First-principles data

* Ga2TaF8 (#12): r2SCAN+rVV10 (remark: doubtful: two programs disagree under rVV10) β (conventional cell) 98.17 deg
* Sb4S5Te (C2/m): r²SCAN (remark: doubtful) β (conventional cell) 98.66 deg
* Au2SrGeS2Se2 (#5): r²SCAN (remark: doubtful: two programs disagree under PBEsol) β (conventional cell) 129.7 deg
* LiC2Se2 (#12): HSE06 (remark: doubtful: two programs disagree under PBEsol) β (conventional cell) 101.9 deg